DFT results

| Crystal | Space group | Case | Method | Remark | Lowest resonant phonon-scattering frequency (sharp or broad, from the scattering phase shifts) [THz] |
|---|---|---|---|---|---|
| zinc blende silicon carbide | - | Te substitutional on C (Te(C)), defect charge of +2 | PBEsol (partly with r²SCAN force constants) + T-matrix | not checked against measurements; the defect's scattering is probably a little low; a charged defect's resonance can depend on the cell's size | 3.8 |
| C | Fd-3m | W on C's site, neutral, 2 unpaired electrons | HSE06 (partly with r²SCAN force constants) + T-matrix | not checked against measurements; leaves out scattering by the defect's spin or reorientation; from a small supercell, whose images affect the defect strongly | 4.2 |
| beta-silicon nitride | No. 176 | interstitial Fe (Fe(i)), charge state +1, 3 unpaired electrons | PBEsol (partly with r²SCAN force constants) + T-matrix | not checked against measurements; the defect's scattering is probably a little low; a charged defect's resonance can depend on the cell's size; leaves out scattering by the defect's spin or reorientation; this method makes the pure crystal's conductivity far too high | 3.6 |
| ZnInGaO4 (indium gallium zinc oxide) | No. 160 | interstitial Fe (Fe(i)), modeled as ordered, net defect charge +3 e, N↑ − N↓ = 5 | PBEsol (partly with r²SCAN force constants) + T-matrix | not checked against measurements; the defect's scattering is probably a little low; a charged defect's resonance can depend on the cell's size; leaves out scattering by the defect's spin or reorientation; the real, disordered material conducts heat much less well | 1.5 |
| zinc blende Ge0.5Si0.5 | - | Pb substitutional on Si (Pb(Si)), modeled as ordered, uncharged defect | r²SCAN + T-matrix | not checked against measurements; the real, disordered material conducts heat much less well | 1.7 |
| bixbyite indium oxide | No. 206 | Al substitutional on In (Al(In)), In position of site symmetry S6, defect charge +2 | HSE06 (partly with r²SCAN force constants) + T-matrix | not checked against measurements; the defect's scattering is probably a little low; a charged defect's resonance can depend on the cell's size; rough, as an atom is too loosely held to be harmonic | 0.96 |